Bi2CoRuO8 [Cmmm]
functional: r2SCAN+U
net magnetic moment μ: 0.00 μB/atom

Er4Ga12Pd [Im-3m]
functional: DFT (r2SCAN)
4p-projected electron count per Ga site in the occupied bands: 2.0
mean energy of the filled gallium 4p states measured from the Fermi level: -3.60 eV

Ca3Ir4Si4 [Immm]
functional: DFT (r2SCAN)
enthalpy of formation: -0.89 eV per atom

Ca3Ag2Al7 [R-3m]
functional: DFT (r2SCAN)
interband part of Im ε(ω) at a photon energy of 3 eV: 13
interband part of Im ε(ω) at a photon energy of 5 eV: 4.3

Ag6Mg2Sc [C2/c]
functional: DFT (r2SCAN)
Mg quadrupolar coupling constant CQ (absolute value): 1.32 MHz
highest nuclear quadrupole resonance frequency of magnesium: 0.370 MHz

Co3Mg3Si8 [F-43m]
functional: DFT (r2SCAN)
density of states at the Fermi level: 0.40 per eV per atom

CuMg2Pt3Si4 [P-4m2]
functional: DFT (r2SCAN)
CIELAB lightness L*: 82
CIELAB a* (+ red, − green): -1
colour coordinate b*: 15
CIELAB chroma: 15

InMnPtRh [I-4m2]
functional: DFT (r2SCAN)
plasma energy ħω_p: 3.30 eV
vF,rms: 6.29 ×10⁵ m/s
ρλ: 31.2 ×10⁻¹⁶ Ω m²
plasma frequency along the direction where it is lowest: 2.78 eV
highest plasma frequency ωp in any direction: 4.14 eV
resistivity–mean free path product along the best axis: 21.5 ×10⁻¹⁶ Ω m²

Ca2Ga4PdPt3 [P-4m2]
functional: DFT (r2SCAN)
4p-projected electron count per Ga site in the occupied bands: 2.3
mean energy of the filled gallium 4p states measured from the Fermi level: -3.48 eV

CeCu3F12Li4 [Im-3]
functional: r2SCAN+U
main component Vzz of the EFG tensor at Li: 0.05 ×10²¹ V/m²
η of the EFG at Li: 0.00
Li quadrupolar coupling constant CQ (absolute value): 0.051 MHz
highest nuclear quadrupole resonance frequency of lithium: 0.025 MHz
main component Vzz of the EFG tensor at Ce: 0.00 ×10²¹ V/m²
main component Vzz of the EFG tensor at Cu: -6.52 ×10²¹ V/m²

Rb5Rh2O6 [C2/c]
functional: DFT (r2SCAN)
enthalpy of formation: -1.24 eV per atom

NaHoCl4 [P2/c]
functional: r2SCAN+rVV10
energy separation between the two highest valence bands: 0.06 eV

Ba3CaO9Pa2 [P-3m1]
functional: DFT (r2SCAN)
calculated min. direct gap: 3.78 eV
calculated fundamental gap including spin–orbit effects: 3.38 eV

IrMnNi2 [P4/mmm]
functional: DFT (r2SCAN)
density of states at the Fermi level: 0.92 per eV per atom

Rb2CaCeO4 [P2/m]
functional: DFT (r2SCAN)
elastic modulus c44: 31.1 GPa
elastic modulus c55: 28.0 GPa
elastic modulus c66: 49.1 GPa
elastic modulus c15: -4.6 GPa
elastic modulus c25: 4.2 GPa
elastic modulus c35: -1.6 GPa

Ag2Cr2NiS6 [C2/m]
functional: DFT (r2SCAN)
bulk-to-shear modulus ratio: 2.78
longitudinal wave speed cL: 4.06 km s⁻¹
transverse sound velocity: 2.00 km s⁻¹
vm: 2.25 km s⁻¹
θD: 248 K
κ_min: 0.62 W/mK

F6MgRuTl [Cm]
functional: DFT (r2SCAN)
E above hull: 41 meV per atom
cohesive energy Ec: 4.26 eV per atom
mass density: 5.28 g/cm³
SOC-corrected formation energy: -2.527 eV per atom

CdNi4Th [F-43m]
functional: DFT (r2SCAN)
reflectance at a wavelength of 450 nm: 46 %
reflectance at a wavelength of 550 nm: 50 %
reflectance at a wavelength of 633 nm: 55 %
reflectance at a wavelength of 650 nm: 56 %

Ta8Nb3 [C2/m]
functional: DFT (r2SCAN)
first-neighbor distance r(Ta–Nb): 2.82 angstrom

PdSc [Pnma]
functional: DFT (r2SCAN)
small-sphere absorption in water over the 400–700 nm range: 21 μm²/μm³
small-sphere absorption in water over the 700–1350 nm range: 6.3 μm²/μm³

La2Pt2Te [I4/mmm]
functional: r2SCAN+rVV10
closest Pt–Pt contact distance: 2.84 angstrom
first-neighbor distance r(La–Pt): 2.91 angstrom
first-neighbor distance r(La–Te): 3.46 angstrom

Br2LiNa [I-42d]
functional: r2SCAN+rVV10
average electron effective mass: 0.41 m_e

GaMg4Pd3 [P4/mmm]
functional: DFT (r2SCAN)
small-sphere absorption in water over the 400–700 nm range: 21 μm²/μm³
small-sphere absorption in water over the 700–1350 nm range: 2.5 μm²/μm³

PSiSn [Cmcm]
functional: r2SCAN+rVV10
first-neighbor distance r(Si–P): 2.24 angstrom
first-neighbor distance r(Sn–P): 2.67 angstrom